DFT results

Within r2SCAN with semicore states, an O atom (bonded to 1 In, 1 Ga and 2 Zn at 1.84 to 2.27 Å) in InGaZnO4 with an amorphous structure (quenched sample no. 2, free of defects) (remark: such values missed their lab check; a learned potential made the glass) is found to have a quadrupole coupling C_Q of ¹⁷O of -3.08 MHz.